DFT results

Crystal, Space group, System, Method, "Nearest-neighbour distance dNN of Y (neighbour: N), charge -1 [Å]", "Y displacement from the ideal lattice site, charge state -1 [Å]"
Si2CN4, Aea2, Y on Si's site, DD-RSH-CAM, 2.17, 0.55